When AgAuInBSe4 (I-4) is calculated with PET-OMat-S (machine-learned potential) (remark: doubtful: the cell and its end members may not have kept one structure), the enthalpy of mixing ΔH_mix from the I-4 end members Ag2InBSe4 and Au2InBSe4 is -1.728 meV/atom.